Q: What does DFT (PBEsol) give for the (10-10) surface of wurtzite MgSe (P63mc) (18.3 Å film)?
A: The ⟨dNN⟩ is 2.537 angstrom, the distance between the top and bottom atomic planes of the slab is 16.23 angstrom and the minimum nearest-neighbour distance is 2.448 angstrom.

Task: estimate the r²SCAN+rVV10 result for a sheet of hexagonal boron nitride (P-6m2) (3L).
Answer: cleavage energy Ecl 0.40 J/m2

Q: What does PW91 give for trigonal As2 Cr1 O6 (P-31m) (remark: doubtful: it includes the strain energy of another functional's geometry)?
A: The formation enthalpy is -1.20 eV per atom.

Q: What does HSE06@PBE give for the (001) face of galena (lead sulphide) (thickness t = 17.7 Å)?
A: The ionization potential is 4.58 eV.
Measurements on PbS (Fm-3m) find an ionisation energy of 5 eV (photoemission threshold).

Q: What does DFT (LDA) give for a (11-20)-oriented rhombohedral Cd1 Sn1 Te2 surface (R-3m) (thickness t = 6.5 Å)?
A: The electronic density of states near the Fermi level (within about 0.2 eV) is 0.341 states/eV per atom.

Task: estimate the DFT (r2SCAN) result for a neutral Ta-site vacancy (site 2 of 2) in orthorhombic N2 Ta1 W1 (Pmm2) (24-site supercell).
Answer: average outward displacement of the defect's nearest neighbors 0.103 angstrom and greatest distance moved by any host atom 0.119 angstrom

Q: What does r²SCAN+rVV10 give for cubic Cl8 Li6 Mn1 (Fm-3m) (remark: doubtful)?
A: The electron effective mass is 3.38 m0.

Q: What does PBE+D3(BJ) give for a sheet of monoclinic ordered Sn0.5Ge0.5SSe (Pm) (2L)?
A: The ⟨dNN⟩ is 2.523 angstrom, the vertical distance between the top and bottom atoms is 8.904 angstrom and the avg. interlayer spacing is 5.872 angstrom.